1. GaAg2BO4(1 0 0) slab (space group #82), 9.7 Å thick layer: PBEsol IP 5.53 eV
2. Sn2GeS2Se4, free-standing 2D crystal: MS2 IP 6.17 eV
3. AlGaN2(0 1 0) slab (space group #33), 6.3 Å thick layer: HSE06 (remark: doubtful: the run may have ended in a false, metastable or unconverged electronic or spin state) IP 6.56 eV
4. Sc2Se2Te(1 0 0) slab (space group #71), 3.9 Å thick layer: PBEsol IP 5.35 eV